First-principles data

compound & symmetry & system & theory & result \\
\hline
CuScS2 & P3m1 & at 600 K & r2SCAN & median mean free path of heat-carrying phonons 28 nm; median v_g (heat carriers) 2.9 km/s; median phonon scattering time for heat-carrying modes 8.2 ps \\
NbInF6 & Fm-3m, #225 & - & r2SCAN & energy above hull (E_hull) 32 meV per atom; cohesive energy of the solid 4.76 eV/atom; calculated density 2.61 g cm⁻³ \\